Computed values

InGaZnO4 in the amorphous state, O atom (bonded to 2 In and 1 Ga; 3.76 Å from the defect) at interstitial H (charge -1; as a hydroxyl; nearest metals In at 2.6 Å, Zn at 2.6 Å, Ga at 2.7 Å, Ga at 2.8 Å and In at 3.0 Å)
functional: DFT (r2SCAN)
remark: not checked against measurements; a learned potential made the glass; metals trap two of the electrons, and in HSE06 such forms are almost never as stable as charge +1; includes a lasting rearrangement of the glass; without the cell's charged background, about 0.2 eV higher per unit of positive charge; with the core hole its sign may differ
initial-state oxygen 1s core-electron binding energy minus its mean value in the film without defects: -0.46 eV
O 1s binding energy shift without final-state effects, relative to the same atom in the absence of the defect: 0.07 eV